Simulation summary

[r2SCAN+rVV10] triclinic C22H44N2O4 (P-1, No. 2): valence-band separation Ev1 − Ev2 = 0.01 eV